Within PBEsol, Al3Ta3C5 (P6_3/mmc) is found to have a density of states within about 0.4 eV of the Fermi level of 0.258 states/eV per atom. In2NbTaSe4 (P-6m2) (P = 1.5 GPa) was studied in PBE, where its density of states within about 0.4 eV of the Fermi level equals 0.363 states/eV per atom. Within LDA, HgMnBa2S4 (P4/mmm) (NM calculation) is found to have a density of states within about 0.4 eV of the Fermi level of 0.721 states/eV per atom. SnTi2TaSe8 (P2/m) (shear strain of +3.38% between the [100] and [010] directions) was studied in LDA, where its density of states within about 0.4 eV of the Fermi level equals 0.386 states/eV per atom. CSi5 (P-3m1) was studied in SCAN, where its density of states within about 0.4 eV of the Fermi level equals 0.110 states/eV per atom. Within r2SCAN, Nb5TiC3N3 (Cm) (-0.8% equibiaxial strain in (010)) is found to have a density of states within about 0.4 eV of the Fermi level of 0.370 states/eV per atom. Sn7Ir5 (I4mm) (-3% equibiaxial strain in (001)) was studied in PBE (remark: doubtful), where its density of states within about 0.4 eV of the Fermi level equals 0.334 states/eV per atom. HfTiTaN3 (P-3m1) was studied in r2SCAN, where its density of states within about 0.4 eV of the Fermi level equals 0.385 states/eV per atom. CaMn2Pb2 (I4/mmm) (spins alternating (100) planes) was studied in WC, where its density of states within about 0.4 eV of the Fermi level equals 0.631 states/eV per atom and its largest spin moment on one atom equals 3.732 μB. Within PBEsol, ZrTa7C8 (P2/m) (at 5 GPa) is found to have a density of states within about 0.4 eV of the Fermi level of 0.307 states/eV per atom. Within r2SCAN+SOC, ordered Hf0.125Ti0.875Si (Pm) is found to have a density of states within about 0.4 eV of the Fermi level of 0.353 states/eV per atom. Within optB86b-vdW, Nb5HfN6 (P-6m2) (+2.4% axial strain in the [11-20] direction) is found to have a density of states within about 0.4 eV of the Fermi level of 0.255 states/eV per atom.